Calculated properties

Nb-Mo-Ni compound Nb₃Mo₃Ni₂ (P4mm) by WC -> electronic DOS in a window of about ±0.2 eV centered on the Fermi energy 0.956 states/eV per atom
Nb3Sb2 (R-3m), at 2 GPa by PBEsol -> electronic DOS in a window of about ±0.2 eV centered on the Fermi energy 0.704 states/eV per atom